Simulation summary

ordered Cs₀.₅Na₀.₅MgSb₀.₇₅As₀.₂₅ in I4mm | r2SCAN meta-GGA | V/N: 33.3 Å³ per atom
B₂NP in P-4m2, under 4 GPa | DFT (PBEsol) | lowest q = 0 optical phonon frequency ν_opt (minus sign if imaginary): 396.9 cm-1 | Tr(κL)/3 at 300 K: 153.5 W/(m·K) | κ_lat ⊥ c at 300 K: 153.1 W/(m·K) | lattice contribution to the c-axis thermal conductivity at 300 K: 154.3 W/(m·K) | isotropic average of the lattice thermal conductivity tensor at 300 K in the absence of isotopic disorder: 163.3 W/(m·K)
ZrNiSb in P63mc | HSE06 hybrid DFT | electronic density of states near the Fermi level (within about 0.2 eV): 0.242 states/eV per atom
MgLu₂O₄ in Imma | PET-OMAD-S (machine-learned potential) | bulk elastic modulus: 94 GPa